{"compound": "isolated slab with 8 metal-atom layers built from bulk P21/c Hf0.5Zr0.5O2 in the (-101) orientation", "system": "strained -1.5% along both in-plane axes, Hf and Zr on alternating atomic planes, nothing adsorbed", "method": "one-shot HSE06 on r2SCAN+rVV10 orbitals and geometries", "remark": "this method missed its lab check; the k-mesh can miss a band edge", "ionisation energy from the bulk band edge (mean of both faces) [eV]": 7.54}
{"compound": "isolated slab with 4 metal-atom layers built from bulk P21/c HfO2 in the (001) orientation", "system": "lateral cell dimensions optimized, as-cut areas used, no adsorbates", "method": "HSE06 on r2SCAN+rVV10 geometries", "remark": "not checked against measurements; the film left that phase as it relaxed, and what it became depends on the search; the k-mesh can miss a band edge", "ionisation energy (mean of both faces) [eV]": 9.29, "electron affinity referenced to the mean vacuum level of the two surfaces [eV]": 2.93, "computed band gap Eg (counting any surface states) [eV]": 6.36}
{"compound": "free-standing (001) slab of polar orthorhombic (Pca21) ZrO2 with 6 cation layers", "system": "polar c axis, F⁻ adsorption on the positive face and F-for-O substitution on the negative face, 1 of each per 27 Å² surface cell", "method": "HSE06 on r2SCAN+rVV10 geometries", "remark": "not checked against measurements; the k-mesh can miss a band edge", "ionisation energy EI on the P+ side [eV]": 7.01, "ionization energy (IE) at the face with negative polarization charge [eV]": 8.07, "Eea (positively polarised face) [eV]": 2.29, "electron affinity (negative polarization face) [eV]": 3.34, "computed band gap Eg (counting any surface states) [eV]": 4.73}